[vdW-DF-cx] WOI4 (No. 87): ΔHf = -1.19 eV atom⁻¹
[r²SCAN+D3(BJ)-ATM] Ca2MgGa3 (No. 166): ΔHf = -0.45 eV atom⁻¹
[AM05] BaLaZn2Ge2 (No. 164): ΔHf = -0.60 eV atom⁻¹
[PBEsol] Ba3SrLi3AgAs4 (No. 8): ΔHf = -0.96 eV atom⁻¹